First-principles data

Q: What does DFT (r2SCAN) give for an O atom (bonded to 1 In and 2 Ga; to 1 In, 2 Ga and 1 Zn without the defect; 2.70 Å from the defect) at interstitial H (charge +1; as a hydroxyl; nearest metals Ga at 2.3 Å, Ga at 2.6 Å, In at 2.7 Å, Ga at 2.9 Å and Ga at 3.1 Å) in low-density a-InGaZnO4 (ρ = 4.75 g/cm³) (remark: such values missed their lab check; a learned potential made the glass; includes a lasting rearrangement of the glass)?
A: The oxygen-17 quadrupolar coupling C_Q is 4.68 MHz and the EFG tensor asymmetry is 0.61.